DD-r²SCAN + one-dimensional multiphonon theory with HSE06 coupling gives a defect pair of Li on the Zn site and an In vacancy (LiZn–VIn) in IGZO (InGaZnO4) (P2/m) (with its cations ordered, on the In site with 6 O neighbours at a mean 2.19 Å, net spin 1 μB at charge -1 and 2 μB at charge -2, in a metastable form at charge -1) (remark: may be a broken-symmetry spin state; one charge is never the lowest (negative U); the carrier's state changes on the way, so the curve is extrapolated; the carrier changes its orbital on the way; from an extrapolated curve; such values missed their lab check badly, and real capture can be far faster) a direct multiphonon capture cross-section at 300 K (electron capture at charge -1) of 1.1e-20 cm².
DD-r²SCAN + one-dimensional multiphonon theory with HSE06 coupling gives a defect pair of Ti on the Si site and interstitial H (Ti_Si–H_i) in β-silicon nitride (P6_3/m) (net spin 1 μB at charge 0 and 0 μB at charge -1, in a metastable form at charge 0) (remark: a lower electronic state was found; one vibration describes it poorly; near or past the s-wave limit, so it only shows fast capture; such values missed their lab check badly, and real capture can be far faster) a direct multiphonon capture cross-section at 300 K (electron capture at charge 0) of 4.6e-14 cm².
r²SCAN + one-dimensional multiphonon theory with HSE06 coupling gives a defect pair of a Sn substitutional and interstitial F (Sn_Si–F_i) in diamond cubic silicon (Fd-3m) (net spin 1 μB at charge 0 and 0 μB at charge -1, in a metastable form at charge 0) (remark: one charge is never the lowest (negative U); other routes probably dominate; such values missed their lab check badly, and real capture can be far faster) a direct multiphonon capture cross-section at 300 K (electron capture at charge 0) of 1.5e-20 cm².
r²SCAN + one-dimensional multiphonon theory with HSE06 coupling predicts that F on the As site (FAs) in zincblende gallium arsenide (F-43m) (net spin 0 μB at charge +2 and 1 μB at charge +1) (remark: one charge is never the lowest (negative U); such values missed their lab check badly, and real capture can be far faster) has a direct multiphonon capture cross-section at 300 K (hole capture at charge +1) of 6.6e-16 cm².
HISS + one-dimensional multiphonon theory with HSE06 coupling predicts that P on the N site (PN) in 2H-aluminum nitride (net spin 0 μB at charge +2 and 1 μB at charge +1, in a metastable form at charge +2) (remark: a lower electronic state was found; one vibration describes it poorly; such values missed their lab check badly, and real capture can be far faster) has a direct multiphonon capture cross-section at 300 K (hole capture at charge +1) of 5.6e-19 cm².
HISS + one-dimensional multiphonon theory with HSE06 coupling predicts that a defect pair of an O vacancy and interstitial H (V_O–H_i) in ordered Hf0.5Zr0.5O2 (Pc) (on the O site with 1 Hf + 2 Zr neighbours at a mean 2.11 Å, net spin 1 μB at charge -2 and 0 μB at charge -3) (remark: a lower electronic state was found; such values missed their lab check badly, and real capture can be far faster) has a direct multiphonon capture cross-section at 300 K (electron capture at charge -2) of 5.5e-20 cm².
HISS + one-dimensional multiphonon theory with HSE06 coupling predicts that As on the O site (AsO) in sapphire (aluminum oxide) (net spin 0 μB at charge +3 and 1 μB at charge +2, in a metastable form at charge +2) (remark: it has rearranged away from the named sites; one charge is never the lowest (negative U); from an extrapolated curve; other routes probably dominate; depends on where the coupling is taken; such values missed their lab check badly, and real capture can be far faster) has a direct multiphonon capture cross-section at 300 K (electron capture at charge +3) of 2.9e-21 cm².
DD-r²SCAN + one-dimensional multiphonon theory with HSE06 coupling gives a defect pair of a Si vacancy and interstitial H (V_Si–H_i) in 4H-silicon carbide (on the hexagonal site of Si, net spin 1 μB at charge 0 and 2 μB at charge -1) (remark: may be a broken-symmetry spin state; the spin is unsure; other routes probably dominate; such values missed their lab check badly, and real capture can be far faster) a direct multiphonon capture cross-section at 300 K (hole capture at charge -1) of 5.3e-22 cm².
DD-r²SCAN + one-dimensional multiphonon theory with HSE06 coupling predicts that a defect pair of Li on the Ga site and Zn on the Ga site (LiGa–ZnGa) in wurtzite gallium nitride (net spin 2 μB at charge -1 and 1 μB at charge -2) (remark: the pair isn't bound at some charges; from an extrapolated curve; near or past the s-wave limit, so it only shows fast capture; such values missed their lab check badly, and real capture can be far faster) has a direct multiphonon capture cross-section at 300 K (hole capture at charge -2) of 2.1e-14 cm².
HSE06 + one-dimensional multiphonon theory gives a defect pair of a Ga vacancy and interstitial H (V_Ga–H_i) in beta-gallium(III) oxide (C2/m) (on the Ga site with 4 O neighbours at a mean 1.84 Å, net spin 2 μB at charge +2 and 1 μB at charge +1) (remark: the same atoms are lower as another defect; the carrier changes its orbital on the way; one vibration describes it poorly; the host also self-traps holes; from an extrapolated curve; the repulsion is overstated; such values missed their lab check badly, and real capture can be far faster) a direct multiphonon capture cross-section at 300 K (hole capture at charge +1) of 1.4e-20 cm², a direct multiphonon capture cross-section at 150 K (hole capture at charge +1) of 1.9e-22 cm², a direct multiphonon capture cross-section at 450 K (hole capture at charge +1) of 1.1e-19 cm², a direct multiphonon capture coefficient at 300 K (hole capture at charge +1) of 8.5e-14 cm³/s and an activation energy of the capture cross-section near 300 K (hole capture at charge +1) of 0.14 eV.
r²SCAN + one-dimensional multiphonon theory with HSE06 coupling gives C on the O site (CO) in A-lanthana (net spin 1 μB at charge +1 and 2 μB at charge 0, in a metastable form at charge +1) (remark: one charge is never the lowest (negative U); a lower electronic state was found; the host also self-traps holes; depends on where the coupling is taken; such values missed their lab check badly, and real capture can be far faster) a direct multiphonon capture cross-section at 300 K (hole capture at charge 0) of 2.5e-16 cm².
DD-r²SCAN + one-dimensional multiphonon theory with HSE06 coupling predicts that a defect pair of Sc on the Hf site and interstitial Cu (Sc_Hf–Cu_i) in monoclinic hafnia (P2_1/c) (net spin 1 μB at charge +1 and 0 μB at charge 0) (remark: other routes probably dominate; depends on where the coupling is taken; such values missed their lab check badly, and real capture can be far faster) has a direct multiphonon capture cross-section at 300 K (electron capture at charge +1) of 9.5e-22 cm².
r²SCAN + one-dimensional multiphonon theory with HSE06 coupling gives Cr on the Ti site (CrTi) in antiferrodistortive STO (net spin 2 μB at charge 0 and 3 μB at charge -1) (remark: the carrier changes its orbital on the way; depends on the cell's size; may include a distortion of the host itself; such values missed their lab check badly, and real capture can be far faster) a direct multiphonon capture cross-section at 300 K (electron capture at charge 0) of 2.6e-16 cm².
HSE06 + one-dimensional multiphonon theory predicts that a defect pair of C on the Si site and Ge on the Si site (CSi–GeSi) in alpha-quartz silica (net spin 1 μB at charge +1 and 0 μB at charge 0) (remark: one vibration describes it poorly; from an extrapolated curve; such values missed their lab check badly, and real capture can be far faster) has a direct multiphonon capture cross-section at 300 K (hole capture at charge 0) of 1.1e-22 cm², a direct multiphonon capture cross-section at 450 K (hole capture at charge 0) of 2.7e-20 cm², a direct multiphonon capture coefficient at 300 K (hole capture at charge 0) of 6.3e-16 cm³/s and an activation energy of the capture cross-section near 300 K (hole capture at charge 0) of 0.42 eV.
HSE06 + one-dimensional multiphonon theory predicts that Cu on the Ge site (CuGe) in rutile germania (net spin 2 μB at charge -1 and 1 μB at charge -2) (remark: such values missed their lab check badly, and real capture can be far faster) has a direct multiphonon capture cross-section at 300 K (electron capture at charge -1) of 9.6e-18 cm², a direct multiphonon capture cross-section at 150 K (electron capture at charge -1) of 3.9e-18 cm², a direct multiphonon capture cross-section at 450 K (electron capture at charge -1) of 1.5e-17 cm², a direct multiphonon capture coefficient at 300 K (electron capture at charge -1) of 2.1e-10 cm³/s and an activation energy of the capture cross-section near 300 K (electron capture at charge -1) of 0.03 eV.
r²SCAN + one-dimensional multiphonon theory with HSE06 coupling gives Pd on the Ga site (PdGa) in zincblende gallium phosphide (F-43m) (net spin 3 μB at charge 0 and 2 μB at charge -1) (remark: the spin is unsure; from an extrapolated curve; other routes probably dominate; such values missed their lab check badly, and real capture can be far faster) a direct multiphonon capture cross-section at 300 K (hole capture at charge -1) of 1.7e-17 cm².
HSE06 + one-dimensional multiphonon theory gives Ag on the In site (AgIn) in bixbyite indium(III) oxide (on the In site with 6 O neighbours at a mean 2.19 Å, net spin 1 μB at charge +1 and 0 μB at charge 0, in a metastable form at charge +1) (remark: other routes probably dominate; depends on where the coupling is taken; such values missed their lab check badly, and real capture can be far faster) a direct multiphonon capture cross-section at 300 K (electron capture at charge +1) of 4e-20 cm², a direct multiphonon capture cross-section at 150 K (electron capture at charge +1) of 1.1e-20 cm², a direct multiphonon capture cross-section at 450 K (electron capture at charge +1) of 1.4e-19 cm², a direct multiphonon capture coefficient at 300 K (electron capture at charge +1) of 1e-12 cm³/s and an activation energy of the capture cross-section near 300 K (electron capture at charge +1) of 0.07 eV.
r²SCAN + one-dimensional multiphonon theory with HSE06 coupling predicts that interstitial H (H_i) in cuprite (copper(I) oxide) (net spin 0 μB at charge +1 and 1 μB at charge 0, in a metastable form at charge 0) (remark: one vibration describes it poorly; from an extrapolated curve; near or past the s-wave limit, so it only shows fast capture; such values missed their lab check badly, and real capture can be far faster) has a direct multiphonon capture cross-section at 300 K (electron capture at charge +1) of 1.1e-12 cm².
r²SCAN + one-dimensional multiphonon theory with HSE06 coupling predicts that Sc on the Ce site (ScCe) in ceria (cerium dioxide) (net spin 3 μB at charge +2 and 2 μB at charge +1) (remark: the same atoms are lower as another defect; the carrier changes its orbital on the way; from an extrapolated curve; such values missed their lab check badly, and real capture can be far faster) has a direct multiphonon capture cross-section at 300 K (hole capture at charge +1) of 3.5e-19 cm².
HISS + one-dimensional multiphonon theory with HSE06 coupling predicts that a vacancy of O in rutile TiO2 (P42/mnm) (net spin 1 μB at charge +1 and 2 μB at charge 0) (remark: depends on the cell's size; from an extrapolated curve; other routes probably dominate; such values missed their lab check badly, and real capture can be far faster) has a direct multiphonon capture cross-section at 300 K (electron capture at charge +1) of 2.1e-15 cm².
r²SCAN + one-dimensional multiphonon theory with HSE06 coupling gives S on O's site next to a vacancy of O in wurtzite ZnO (P63mc) (net spin 1 μB at charge +1 and 0 μB at charge 0) (remark: one charge is never the lowest (negative U); near or past the s-wave limit, so it only shows fast capture; such values missed their lab check badly, and real capture can be far faster) a direct multiphonon capture cross-section at 300 K (electron capture at charge +1) of 2.4e-12 cm².
HSE06 + one-dimensional multiphonon theory predicts that Se on the O site (SeO) in monoclinic zirconium dioxide (on the O site with 3 Zr neighbours at a mean 2.09 Å, net spin 0 μB at charge +8 and 1 μB at charge +7) (remark: it has rearranged away from the named sites; one charge is never the lowest (negative U); an unsure charge correction; other routes probably dominate; depends on where the coupling is taken; such values missed their lab check badly, and real capture can be far faster) has a direct multiphonon capture cross-section at 300 K (electron capture at charge +8) of 6.4e-23 cm², a direct multiphonon capture cross-section at 150 K (electron capture at charge +8) of 2.1e-23 cm², a direct multiphonon capture cross-section at 450 K (electron capture at charge +8) of 4e-22 cm², a direct multiphonon capture coefficient at 300 K (electron capture at charge +8) of 4.3e-16 cm³/s and an activation energy of the capture cross-section near 300 K (electron capture at charge +8) of 0.09 eV.
HSE06 + one-dimensional multiphonon theory gives C on the O site (CO) in magnesium oxide (MgO) (Fm-3m) (net spin 0 μB at charge +4 and 1 μB at charge +3) (remark: it has rearranged away from the named sites; one charge is never the lowest (negative U); an unsure charge correction; the carrier changes its orbital on the way; from an extrapolated curve; near or past the s-wave limit, so it only shows fast capture; such values missed their lab check badly, and real capture can be far faster) a direct multiphonon capture cross-section at 300 K (electron capture at charge +4) of 3e-12 cm², a direct multiphonon capture cross-section at 150 K (electron capture at charge +4) of 6.4e-12 cm², a direct multiphonon capture cross-section at 450 K (electron capture at charge +4) of 1.8e-12 cm², a direct multiphonon capture coefficient at 300 K (electron capture at charge +4) of 5.9e-05 cm³/s and an activation energy of the capture cross-section near 300 K (electron capture at charge +4) of -0.03 eV.
HSE06 + one-dimensional multiphonon theory gives an In antisite on the P site (InP) in zincblende indium phosphide (net spin 1 μB at charge -1 and 0 μB at charge -2) (remark: depends on where the coupling is taken; such values missed their lab check badly, and real capture can be far faster) a direct multiphonon capture cross-section at 300 K (electron capture at charge -1) of 2.6e-19 cm², a direct multiphonon capture cross-section at 150 K (electron capture at charge -1) of 7.9e-20 cm², a direct multiphonon capture cross-section at 450 K (electron capture at charge -1) of 3.8e-19 cm², a direct multiphonon capture coefficient at 300 K (electron capture at charge -1) of 1.1e-11 cm³/s and an activation energy of the capture cross-section near 300 K (electron capture at charge -1) of 0.03 eV.